First-principles data

Formula & Symmetry & System & Method & Remark & ²⁹Si a_iso [MHz] & Silicon-29 dipolar hyperfine coupling constant (A∥ − A_iso)/2 [MHz] \\
\hline
α-quartz SiO2 & P3_221 & B_Si-Ga_Si complex, charge -1, spin 1/2, about C1 symmetry, nucleus: Si with 4 O at 1.60 to 1.62 Å, 3.56 Å from the atom with the most spin & HSE06 & the isotropic part lacks core polarization & 2.27 & -0.52 \\